Calculated properties

Calculations on the first transition state in the aqueous cleavage of the Si-O bond of Si(OH)3-OTi(OH)3 (a cluster model of a silicate of Ti) by HF (3 further explicit waters, etchant at 1 mol/L, associative path; at this point: Si-F forms) with ωB97M-V/SMD//B3LYP-D4 yield a Si-O Wiberg bond order (bond to the leaving group) of 0.69, an IAO net charge q(Si) of the central atom of 1.90 e, an IAO partial charge of the leaving oxygen atom of -0.86 e and a WBI of the forming Si–F bond of 0.25.
With scalar-relativistic Hartree-Fock, we obtain for a free pair of neutral krypton and rhodium atoms (lowest potential curve found, separated-atom asymptote set to zero) (remark: not checked against measurements) a pair potential V(r) at r = 0.7 Å of 792.6 eV, a pair potential V(r) at r = 0.8 Å of 493.6 eV, a pair potential V(r) at r = 0.9 Å of 308.4 eV, a pair potential V(r) at r = 1 Å of 192.4 eV, a pair potential V(r) at r = 1.1 Å of 122.0 eV and a pair potential V(r) at r = 1.2 Å of 79.31 eV.
Calculations on the 180° DW on (213̄0) in wurtzite-type AlN (kinked IDB*, kink spacing 2½ cells, migrating by kink motion, -2% biaxial strain perpendicular to the polar axis) with r2SCAN+rVV10 (remark: this method missed its lab check) yield an excess thickness due to the domain wall of 3 pm.
With DFT-r2SCAN, we obtain for Si on Ga's site next to a vacancy of N in wurtzite GaN in P63mc (net spin 1 μB at charge +3 and 0 μB at charge +2, in a metastable form at charge +2) (remark: one charge is never the lowest (negative U); the pair isn't bound at some charges; one charge would lose its carrier to a band; such barriers missed their lab check, and real ones can be far lower) an electron capture barrier E_b (classical, CCD, initial charge state q = +3) of 0.77 eV and a ΔE_b for hole capture, q = +2 (classical, from potential energy curves along the configuration coordinate) of 0.29 eV.
With transition-state theory on optB88-vdW//r2SCAN+rVV10 (no better than guessing on published processes), we obtain for the initial uptake of MoCl5 after the inhibitor aniline (100 Pa; a full layer wherever it stays) on bare Mo(110) versus α-cristobalite SiO2(101) with 4.9 NH2 per nm² (partial pressure of the precursor: 10 Pa) (remark: r2SCAN+rVV10 missed its lab check on sticking probabilities; first steps on ideal surfaces, not a film's selectivity; the limits are for a further step that takes 1 s or no time; the slab has a lower form; this approach missed its lab check on selectivity) a lower limit of log10 of the uptake rate on Mo(110) over that on aminated cristobalite (400 °C) of -1.4 and a upper limit of log10 of the uptake rate on Mo(110) over that on aminated cristobalite (400 °C) of 0.0.
With ωB97X-D3(BJ), we obtain for gaseous Ta(NEtMe)2 (name: bis(ethylmethylamido)tantalum) a distance from the tantalum centre to a ligand nitrogen atom of 1.945 Å and a ∠N–Ta–N of 133 degrees.
With RPBE on rescaled r2SCAN geometries, we obtain for a free-standing (100) slab, 0.77 nm thick, of Ir in Fm3̄m (4-atomic-layer slab, ordered Cl adsorption on the top side at a coverage of 6.7 × 10¹⁴ atoms/cm²) (remark: this method missed its lab check on elements' work functions) an average work function of the top and bottom surfaces of 5.32 eV.
Calculations on an In atom (bonded to 5 O and 1 H; to 6 O without the defect; 1.95 Å from the defect) at an O vacancy holding one H (charge +1; as H on metal; the missing O was bonded to 2 In and 1 Ga; nearest metals In at 2.1 Å, In at 2.2 Å, Ga at 2.9 Å, Zn at 3.8 Å and Zn at 4.1 Å) in a-InGaZnO₄ (low density, 5.53 g/cc) with DFT-r2SCAN (remark: such values missed their lab check, which had only other elements; a learned potential made the glass) yield a ¹¹⁵In C_Q of 242 MHz and an electric-field-gradient (EFG) asymmetry η of 0.72.
Calculations on the reaction Ru(tmm)(CO)3* → Ru(CO)3* + tmm* on Ru(0001) precovered with 3.8 NH per nm² (1.59 nm² cell, tmm: trimethylenemethane) with harmonic transition-state theory on r2SCAN+rVV10//rev-vdW-DF2 (remark: the same calculation in rev-vdW-DF2 missed its lab check on clean surfaces' barriers; the barrier may be too high, as the path starts above the reactants' lowest state; DFT didn't follow the whole path; may be too fast, as any rise to the separated fragments isn't counted) yield a log10 of the reactive sticking probability at 300 °C, assuming no blocking by the layer of 0.0.
With optB88-vdW//rev-vdW-DF2, we obtain for Mo(cyclo-C(CHCH₃)CHCHCHCH)* → Mo* + cyclo-C(CHCH₃)CHCHCHCH* on Mo(110) (remark: this method puts whole depositions too far uphill) a ΔE of reaction with adsorbates at infinite separation of -0.12 eV.
With PBEsol on r2SCAN+rVV10 geometries, we obtain for Hf-doped SrTiO₃ perovskite (1 Hf replacing Ti per 4 f.u.) ((110) layer biaxially strained by -2%, P1 space group, pseudocubic a axis no longer than b) (remark: not checked against measurements; for one orientation of the dopants) an average Born effective charge of Sr along the a axis of 2.53 e, an average Sr Born charge Z* parallel to b of 2.56 e, an average Born effective charge of Sr along the c axis of 2.52 e, an average Born effective charge of Hf along the a axis of 6.48 e, an average Hf Born charge Z* parallel to b of 6.41 e and an average Born effective charge of Hf along the c axis of 6.57 e.
Calculations on an O atom (bonded to 2 In, 1 Ga and 1 Zn; 2.78 Å from the defect) at interstitial H (charge -1; as H on metal; nearest metals In at 1.9 Å, In at 2.1 Å, Ga at 2.2 Å, Zn at 3.0 Å and Zn at 3.1 Å) in amorphous In-Ga-Zn oxide (In:Ga:Zn = 5:1:3) with DFT-r2SCAN (remark: such values missed their lab check; a learned potential made the glass; usually not the lowest form at this charge) yield an oxygen-17 quadrupolar coupling C_Q of 2.34 MHz and an electric-field-gradient (EFG) asymmetry η of 0.10.
Calculations on the ligand transfer F* + NbCl5 → Cl* + NbFCl4, which hands Cl to a top Hf atom (originally bonded to 5 F and 3 O) on fluorinated m-HfO₂(1̄11), F areal density 18.3 × 10¹⁴ cm⁻² (1.31 nm^2 surface supercell) with ωB97M-V//r2SCAN+rVV10 (remark: r2SCAN+rVV10 missed its lab check on barriers; a higher saddle may lie on the way; the product has a lower form; the starting site has a lower form; the surface is metastable, as it has a lower form) yield an overall activation energy with desorption included, taken as the largest climb from any state to a later one of 1.57 eV.
With rev-vdW-DF2 with HSE06 band edges, we obtain for Sb on P's site in zinc-blende AlP in F-43m (with the pure elements as reservoirs) (remark: not checked against measurements) a midgap formation energy of 1.64 eV and a favored charge state for the Fermi level at the gap center of 0.00 e.
With r2SCAN-D4//ωB97X-D3(BJ), we obtain for the gas-phase dissociation Ge(OH)(dmamp) → Ge(OH) + dmamp (dmamp: 1-dimethylamino-2-methyl-2-propoxo) (remark: not checked against measurements) a dissociation energy at 0 K of 4.17 eV.
Calculations on an O atom (bonded to 1 In and 3 Zn at 1.95 to 2.24 Å) in amorphous indium-zinc oxide (1:1 In:Zn) (quenched, defect-free, sample ID 2) with DFT-r2SCAN (remark: such values missed their lab check; a learned potential made the glass) yield an oxygen-17 quadrupolar coupling C_Q of 2.74 MHz and an electric-field-gradient (EFG) asymmetry η of 0.83.
Calculations on the reaction C4H12NSi* + H2O → C4H13NOSi + H* at a full inhibitor layer of bis(dimethylamino)dimethylsilane (bound by SiMe2(NMe2)2 + H* → SiC4H12N* + C2H7N; 2.1 per nm²) on amorphous SiO₂ film surface with an areal OH density of 4.1/nm² (simulation cell cross-section 1.45 nm²) with ωB97M-V//r2SCAN+rVV10 (remark: r2SCAN+rVV10 missed its lab check on layers' densities and losses; one patch of a glass that a learned potential made; the slab has a lower form) yield a ΔE‡ (from the adsorbed state) of 1.53 eV, a ΔE_TS (vs. separated reactants) of 0.96 eV, a reaction energy to the adsorbed products, relative to the separated reactants of -0.03 eV, a reaction energy between isolated reactants and isolated products of 0.66 eV and a ΔE_des (gaseous product) of 0.69 eV.
Calculations on a Si dangling bond (backed by three O) near the interface of SiO2 on Si(001) (model 3) (3.6 Å into the amorphous SiO2 from interface 2, total charge 0, reaction: Si• + HF → Si-F + H) with RPBE (remark: one path at one site in one model; the released atom ends up bonded, not free; not checked against measurements) yield an initial-state energy, E_IS, with the lone neutral dangling bond and HF in the gas phase as the energy zero of -0.06 eV, a relative energy of the transition state (zero: separated neutral dangling bond and HF gas molecule) of 0.86 eV and a ΔE_rxn (separated reactants → separated products) of -0.68 eV.
Calculations on gaseous Ru(EtCp)Me⁻ (doublet, anion of: (ethylcyclopentadienyl)(methyl)ruthenium) with PBE0-D3(BJ)//ωB97X-D3(BJ) (remark: a ground state's spin is unsure) yield a quartet-state electronic energy with respect to the doublet state of 0.17 eV.
With HSE06-D3//r2SCAN+rVV10, we obtain for pyridine adsorbed on Si(100)-(2×1), with one F on each dimer atom (coverage 0.85 per nm², reacted: its N on 1 Si, 1 of its C on 1 Si, inserted into a surface bond, and in the surface 1 Si-Si bond opened) (remark: not checked against measurements; other products may be lower) an adsorption energy of the reacted state relative to the gas-phase molecule (negative if exothermic) of -0.66 eV.
Calculations on the reaction Ge2H6(g) → GeH3* + GeH3* (dissociative adsorption; GeH3 goes to the Ge atom and GeH3 to the Si atom) at the two atoms of one dimer (bare Ge and bare Si) on hydrogen-passivated (2×1) reconstruction of the germanium (001) surface, outside the reaction site (periodic surface cell, 2.56 nm²) with HSE06-D3(BJ)//r2SCAN+rVV10 (remark: r2SCAN+rVV10 missed its lab check on barriers) yield a transition-state energy relative to the adsorbed state of 0.86 eV, a relative energy of the transition state (zero = separated reactants) of 0.07 eV and an overall activation energy, largest rise from any state to a later one of 0.86 eV.
Calculations on subsurface interstitial O under the ferromagnetic Ni(111) surface (O: 2.1 at./nm², strongest-binding site ≤ 2.15 Å deep) with rev-vdW-DF2 yield a vertical position of O above the clean surface's outermost atoms of -0.62 Å, a shortest d(O–Ni) of 1.83 Å, a Bader effective charge of O of -0.98 e and a change in the slab's magnetic moment of -0.4 μB.
With HSE06 on r2SCAN geometries, we obtain for a Zn atom (neighbours O at 1.90 and 1.90 Å; H at 1.61 Å; nearest metal Zn at 2.89 Å; 1.61 Å from the defect) at an O vacancy holding two H (charge 0; as two H on metals; the missing O was bonded to 1 Ga and 3 Zn; nearest metals Zn at 1.7 Å, Zn at 1.9 Å, Zn at 1.9 Å, Ga at 2.4 Å and In at 3.5 Å) in amorphous In-Ga-Zn-O (In:Ga:Zn = 1:2:1) (remark: such values missed their lab check; a learned potential made the glass; includes a lasting rearrangement of the glass) a QCC C_Q for Zn-67 of 50.0 MHz and an electric-field-gradient (EFG) asymmetry η of 0.20.
Calculations on CH₂NH₂(ads) → CH₂(ads) + NH₂(ads) on CoSi₂(111) with Si termination with harmonic transition-state theory on RPBE//rev-vdW-DF2 yield a log₁₀ of the forward rate constant k_f (s⁻¹) at 200 °C of 7.7, a log₁₀ of the forward rate constant k_f (s⁻¹) at 300 °C of 8.8, a log₁₀ of the forward rate constant k_f (s⁻¹) at 400 °C of 9.5 and a log10 of the reverse rate coefficient in s⁻¹ per surface site at 300 °C, for unit coverages of the reacting species of 0.7.
Calculations on the reaction Si-O + HF → Si-F + H-O of one molecule with one Si-O bond in vitreous Si₄O₅N₂ (for one representative 1.59 Å Si–O bond, attacked Si coordinated by 4 O, leaving O by 2 Si, Si–O–Si angle 128°) with PBE0-D3(BJ) on r2SCAN+rVV10 geometries (remark: a learned potential made the glass) yield a computed Γ-point band gap of the cell before the molecule is introduced of 6.73 eV and a computed supercell band gap at Γ with the unreacted molecule nearby of 6.78 eV.
Calculations on N on O's site next to Si on In's site in bixbyite In2O3 in Ia-3 (charge +1, spin 1/2, on the In site with 6 O at a mean 2.19 Å, about C1 symmetry, nucleus: In with 5 O at 2.13 to 2.40 Å and 1 N at 2.14 Å, 2.14 Å from the atom with the most spin) with r2SCAN on HSE06 geometries (remark: this charge is never the stable one; the isotropic part lacks core polarization) yield a ¹¹⁵In isotropic hyperfine constant of -210 MHz and an anisotropic ¹¹⁵In hyperfine interaction constant b (A∥ = a + 2b) of -4.73 MHz.
With ωB97M-V/SMD//B3LYP-D4 with no outer waters, we obtain for aqueous [In(OH)4]⁻ (tetrahedral, singlet) a smallest Wiberg bond order among the In–OH bonds of 0.54 and a maximum In–OH Wiberg bond index of 0.55.
Calculations on a free pair of neutral boron and aluminum atoms (lowest state identified, spin-unrestricted SCF) with scalar-relativistic LDA (remark: unlike r2SCAN's) yield a net unpaired electron count at an internuclear distance of 0.7 Å of 0.00, a net unpaired electron count at an internuclear distance of 0.8 Å of 0.00, a net unpaired electron count at an internuclear distance of 0.9 Å of 0.00 and a net unpaired electron count at an internuclear distance of 1 Å of 0.00.
Calculations on an O atom (bonded to 4 In; 3.46 Å from the defect) at interstitial H (charge -1; as a hydroxyl; nearest metals Ga at 2.5 Å, Ga at 2.5 Å, In at 2.5 Å, In at 2.6 Å and In at 2.7 Å) in amorphous indium-gallium oxide (3:1 In:Ga) with HSE06 on r2SCAN geometries (remark: such values missed their lab check; a learned potential made the glass; metals trap two of the electrons, and in HSE06 such forms are almost never as stable as charge +1) yield an oxygen-17 quadrupolar coupling C_Q of 5.14 MHz.
With DFT-r2SCAN, we obtain for C on N's site next to C on Si's site in beta-Si3N4 in P63/m (charge +2, C1 but nearly Cs symmetry, local vibrational mode: the 3rd highest of 3, shared by the defect's C and C, in a phonon gap) (remark: may lie within the host's longitudinal optical band) a proportion of the vibrational mode's kinetic energy carried by the defect C with the smaller separation from its closest N of 0.54, a fraction of the mode's kinetic energy on the defect C atom that is farther from its nearest N of 0.14, a fractional contribution to the kinetic energy of the mode from one nitrogen atom located 1.45 Å from the defect carbon of 0.07, a mode kinetic energy fraction on N at 1.37 Å from the defect C atom (higher value of 2 such neighbors) of 0.07, a fraction of the mode's kinetic energy on an N atom 1.37 Å from the defect's C (smaller fraction of 2 such atoms) of 0.06 and an angle between the c axis and the displacement of the defect C atom with the shorter nearest-N distance of 90 degrees.
With transition-state theory on rev-vdW-DF2//r2SCAN+rVV10, we obtain for the reaction O-H* + Si(nPr)(OMe)3 → O-Si(nPr)(OMe)2* + MeOH (Si(nPr)(OMe)3 = trimethoxy(propyl)silane) on hydroxylated m-ZrO₂(1̄11) slab carrying 4.5 bridging OH per nm² (10 Pa gas pressure, 1.33 nm² cell) (remark: not checked against measurements) an activation energy from the local Arrhenius slope for gaseous product desorption at 250 °C of 0.74 eV and a log10[k_des(product) (s⁻¹)] at 250 °C of 9.6.
With PBE0-D3(BJ)//ωB97X-D3(BJ), we obtain for the gas-phase dissociative ionization e⁻ + SiH(OMe)2 → Si(OMe)2⁺ + H + 2 e⁻ (remark: not checked against measurements) a minimum energy thermochemically required for the reaction at 0 K of 10.20 eV.